First-principles data

Within r²SCAN+D4, W2Mo2P3Te2 (space group No. 160) is found to have an E_hull (compound itself excluded from the hull) of 60 meV atom⁻¹ and a total density of states (TDOS) at EF of 0.28 per eV per atom. Co2Al4O9 (space group No. 165) was studied in r2SCAN, where its E_hull (compound itself excluded from the hull) equals 34 meV atom⁻¹.